DFT results

compound  symmetry  theory  energy of formation [eV/atom]
TaNb<sub>2</sub>V<sub>3</sub>N<sub>6</sub>  P31m, trigonal  PET-MAD-S 1.6 (machine-learned potential)  -1.01